amorphous InGaZnO4 of low density (4.75 g/cm³), O atom (bonded to 1 In and 2 Zn; 3.53 Å from the defect) at an O vacancy holding one H (charge -1; as H on metal; the missing O was bonded to 1 In, 1 Ga and 1 Zn; nearest metals In at 1.7 Å, Zn at 1.8 Å, Ga at 2.3 Å, In at 3.7 Å and In at 4.2 Å) / LAK on r2SCAN geometries (remark: such values missed their lab check; a learned potential made the glass; metals trap two of the electrons, and in HSE06 such forms are almost never as stable as charge +1; the sign means little, as η is near 1) / NQCC C_Q for ¹⁷O -4.74 MHz